| Formula | Case | Functional | Remark | Result |
|---|---|---|---|---|
| amorphous In-Ga-Zn oxide (In:Ga:Zn = 2:3:1) | In atom (bonded to 5 O at 2.06 to 2.32 Å), defect-free, quenched sample 8 | LAK on r²SCAN geometries | such values missed their lab check, which had only other elements; a learned potential made the glass; the sign means little, as η is near 1 | quadrupole coupling C_Q of ¹¹⁵In 176 MHz |
| In-Zn-O in the amorphous phase (In:Zn at. ratio 5:1) | In atom (neighbours O at 2.13, 2.15, 2.15 and 2.19 Å; H at 2.01 Å; nearest metal Zn at 3.01 Å; 1.67 Å from the defect) at an O vacancy holding one H (charge -1; as H on metal; the missing O was bonded to 3 In; nearest metals In at 1.7 Å, In at 2.0 Å, In at 2.3 Å, In at 2.9 Å and Zn at 3.4 Å) | HSE06 on r²SCAN geometries | such values missed their lab check, which had only other elements; a learned potential made the glass; the structure isn't a minimum in HSE06; it may ionize in a larger cell; metals trap two of the electrons, and in HSE06 such forms are almost never as stable as charge +1 | quadrupole coupling C_Q of ¹¹⁵In 345 MHz; field-gradient asymmetry η 0.26 |